Calculated properties

| compound | case | theory | remark | result |
|---|---|---|---|---|
| gaseous GaOI | name: iodooxogallium | r2SCAN-D4//ωB97X-D3(BJ) | not checked against measurements | IP_vert 9.76 eV; adiabatic IE 9.60 eV; adiabatic electron affinity 2.00 eV |
| gaseous Si(OEt)2 | name: diethoxosilicon | PBE0-D3(BJ)//ωB97X-D3(BJ) | not checked against measurements | IP_vert 8.86 eV; adiabatic IE 8.15 eV |
| gaseous Zn(OSiMe3)2 | name: bis(trimethylsiloxo)zinc | r2SCAN-D4//ωB97X-D3(BJ) | not checked against measurements | IP_vert 8.62 eV; adiabatic IE 8.66 eV; adiabatic electron affinity 0.83 eV; vertical electron detachment energy of the anion 2.41 eV |
| gaseous TaCl3(NMe2) | name: trichloro(dimethylamido)tantalum | ωB97M-V//ωB97X-D3(BJ) | not checked against measurements | IP_vert 6.97 eV; adiabatic IE 6.50 eV; electron affinity at the fixed neutral geometry 0.64 eV |
| gaseous c-C4F6 | name: hexafluorocyclobutene | B2GP-PLYP-D3(BJ)//ωB97X-D3(BJ) | - | IP_vert 11.65 eV; adiabatic IE 11.08 eV; adiabatic electron affinity 0.58 eV |
| gaseous SO2I2 | name: diiododioxosulfur | PBE0-D3(BJ)//ωB97X-D3(BJ) | not checked against measurements | IP_vert 9.80 eV; adiabatic IP (cation fragments into a weakly bound complex) 8.17 eV; electron affinity at the fixed neutral geometry 2.30 eV; adiabatic electron affinity 3.48 eV; vertical electron detachment energy of the anion 4.01 eV |
| gaseous ZrF2Cl | name: chlorodifluorozirconium | PBE0-D3(BJ)//ωB97X-D3(BJ) | - | IP_vert 8.19 eV |
| gaseous Mo(NtBu)(NH2)2 | name: diamido(tert-butylimido)molybdenum | PBE0-D3(BJ)//ωB97X-D3(BJ) | not checked against measurements; a ground state's spin is unsure | IP_vert 5.90 eV; adiabatic IE 5.89 eV; adiabatic electron affinity 0.77 eV |
| gaseous SnF4(AsH3) | name: (arsine)tetrafluorotin | r2SCAN-D4//ωB97X-D3(BJ) | not checked against measurements | IP_vert 11.34 eV; adiabatic IP (cation fragments into a weakly bound complex) 9.77 eV; electron affinity at the fixed neutral geometry 0.91 eV; adiabatic electron affinity (AEA) with the anion as a loose complex of fragments 2.25 eV; vertical detachment energy of the anion (weakly bound fragments) 4.01 eV |
| gaseous ZnO | name: zinc monoxide | PBE0-D3(BJ)//ωB97X-D3(BJ) | not checked against measurements; not a one-electron transition, so may not be a spectrum's first strong band; the neutral has a lower form | IP_vert 8.98 eV |
| gaseous SiMeBr3 | name: tribromo(methyl)silane | CCSD(T)//ωB97X-D3(BJ) | not checked against measurements | IP_vert 10.61 eV; adiabatic IE 10.14 eV; adiabatic electron affinity 0.72 eV; vertical electron detachment energy of the anion 2.49 eV |
| gaseous IrMe2 | name: dimethyliridium | B2GP-PLYP-D3(BJ)//ωB97X-D3(BJ) | not checked against measurements | IP_vert 7.99 eV; adiabatic IE 7.92 eV; electron affinity at the fixed neutral geometry 1.07 eV |
| gaseous MoCpF | name: (cyclopentadienyl)fluoromolybdenum | ωB97M-V//ωB97X-D3(BJ) | not checked against measurements | IP_vert 6.82 eV; adiabatic IE 6.69 eV; electron affinity at the fixed neutral geometry 0.45 eV; adiabatic electron affinity 0.54 eV; vertical electron detachment energy of the anion 0.53 eV |
| gaseous ZnMe(SiH3) | name: methyl(silyl)zinc | ωB97M-V//ωB97X-D3(BJ) | not checked against measurements | IP_vert 9.16 eV; adiabatic IE 8.65 eV |
| gaseous OsOCl3 | name: trichlorooxoosmium | PBE0-D3(BJ)//ωB97X-D3(BJ) | not checked against measurements | IP_vert 9.38 eV; adiabatic IE 9.14 eV; electron affinity at the fixed neutral geometry 2.87 eV; adiabatic electron affinity 3.16 eV; vertical electron detachment energy of the anion 3.31 eV |
| gaseous V(O)Me | name: methyloxovanadium | PBE0-D3(BJ)//ωB97X-D3(BJ) | not checked against measurements | IP_vert 8.16 eV; adiabatic IE 7.79 eV; electron affinity at the fixed neutral geometry 1.15 eV; adiabatic electron affinity 1.25 eV; vertical electron detachment energy of the anion 1.36 eV |
| gaseous Si(OH)2(OEt) | name: ethoxodihydroxosilicon | B2GP-PLYP-D3(BJ)//ωB97X-D3(BJ) | not checked against measurements | IP_vert 7.87 eV; adiabatic IE 6.31 eV; electron affinity at the fixed neutral geometry 0.54 eV; adiabatic electron affinity 1.28 eV; vertical electron detachment energy of the anion 2.29 eV |
| gaseous CrO2Cl | name: chlorodioxochromium | PBE0-D3(BJ)//ωB97X-D3(BJ) | not checked against measurements; the double hybrid and the other functionals disagree | IP_vert 11.08 eV; adiabatic IE 10.71 eV; electron affinity at the fixed neutral geometry 3.10 eV; adiabatic electron affinity 3.52 eV |
| gaseous c-C6H12 | name: cyclohexane | PBE0-D3(BJ)//ωB97X-D3(BJ) | - | IP_vert 10.21 eV; adiabatic IE 9.46 eV |
| gaseous Rh(allyl)2 | name: bis(allyl)rhodium | r2SCAN-D4//ωB97X-D3(BJ) | not checked against measurements | IP_vert 7.24 eV; adiabatic IE 6.34 eV; electron affinity at the fixed neutral geometry 1.11 eV; adiabatic electron affinity 1.43 eV; vertical electron detachment energy of the anion 1.58 eV |
| gaseous PtOF | name: fluorooxoplatinum | ωB97M-V//ωB97X-D3(BJ) | not checked against measurements; a ground state's spin is unsure; spin-contaminated | IP_vert 11.17 eV |
| gaseous Ga(EtCp) | name: (ethylcyclopentadienyl)gallium | r2SCAN-D4//ωB97X-D3(BJ) | not checked against measurements | IP_vert 8.32 eV; adiabatic IE 7.81 eV |
| gaseous Ir(SiH3)(CO)2 | name: dicarbonyl(silyl)iridium | ωB97M-V//ωB97X-D3(BJ) | not checked against measurements | IP_vert 8.34 eV; adiabatic IE 7.79 eV; electron affinity at the fixed neutral geometry 1.57 eV; adiabatic electron affinity 1.83 eV; vertical electron detachment energy of the anion 2.08 eV |
| gaseous CH2=C=O | name: ketene | r2SCAN-D4//ωB97X-D3(BJ) | this method's mean absolute error is over its lab check's limit | IP_vert 9.61 eV |
| gaseous WCl5(NEtMe) | name: pentachloro(ethylmethylamido)tungsten | r2SCAN-D4//ωB97X-D3(BJ) | not checked against measurements | IP_vert 9.18 eV; electron affinity at the fixed neutral geometry 3.10 eV; adiabatic electron affinity 3.35 eV; vertical electron detachment energy of the anion 3.42 eV |
| gaseous ZrFCl | name: chlorofluorozirconium | ωB97M-V//ωB97X-D3(BJ) | not a one-electron transition, so may not be a spectrum's first strong band | IP_vert 7.29 eV |
| gaseous GeHMeCl2 | name: dichloro(methyl)germane | PBE0-D3(BJ)//ωB97X-D3(BJ) | not checked against measurements | IP_vert 10.69 eV; adiabatic IE 10.38 eV; adiabatic electron affinity 0.81 eV; vertical electron detachment energy of the anion 2.80 eV |
| gaseous Cu(OMe) | name: methoxocopper | B2GP-PLYP-D3(BJ)//ωB97X-D3(BJ) | not checked against measurements | IP_vert 8.65 eV; adiabatic IE 8.45 eV; electron affinity at the fixed neutral geometry 0.98 eV; adiabatic electron affinity 1.02 eV; vertical electron detachment energy of the anion 1.14 eV |
| gaseous SbH2(tBu) | name: (tert-butyl)dihydridoantimony | PBE0-D3(BJ)//ωB97X-D3(BJ) | not checked against measurements | IP_vert 8.55 eV; adiabatic IE 8.08 eV |
| gaseous NiClBr | name: bromochloronickel | ωB97M-V//ωB97X-D3(BJ) | not checked against measurements | IP_vert 10.89 eV; adiabatic electron affinity 3.06 eV |
| gaseous SiH3(StBu) | name: (tert-butanethiolato)silane | ωB97M-V//ωB97X-D3(BJ) | not checked against measurements | IP_vert 8.91 eV; adiabatic IE 8.63 eV |
| gaseous Bi(SiH3) | name: (silyl)bismuth | B2GP-PLYP-D3(BJ)//ωB97X-D3(BJ) | not checked against measurements | IP_vert 7.71 eV; adiabatic IE 7.53 eV; electron affinity at the fixed neutral geometry 1.45 eV; adiabatic electron affinity 1.52 eV; vertical electron detachment energy of the anion 1.60 eV |